Computed values

At the HSE06 level, Ge on Al's site next to S on N's site in wurtzite AlN [P63mc] (charge +1, spin 1/2, about Cs symmetry, nucleus: Al with 4 N at 1.87 to 1.90 Å, 3.21 Å from the atom with the most spin, mean of 2 alike) (remark: this charge is never the stable one; the isotropic part lacks core polarization) shows a principal ²⁷Al hyperfine coupling of smallest magnitude of 11.3 MHz, a principal ²⁷Al hyperfine coupling of second-largest magnitude of 11.8 MHz and a largest-magnitude principal value of the ²⁷Al hyperfine tensor of 15.6 MHz.
At the HSE06 level, a nearest-neighbor F(O)–V(O) pair in θ-alumina (charge 0, spin 1/2, on the O site with 3 Al at a mean 1.83 Å and the O site with 3 Al at a mean 1.79 Å, about C1 symmetry, nucleus: Al with 3 O at 1.78 to 1.84 Å and 1 Al at 2.46 Å, 2.46 Å from the atom with the most spin) (remark: the isotropic part lacks core polarization) shows a principal ²⁷Al hyperfine coupling of smallest magnitude of 252 MHz, a principal ²⁷Al hyperfine coupling of second-largest magnitude of 261 MHz and a largest-magnitude principal value of the ²⁷Al hyperfine tensor of 315 MHz.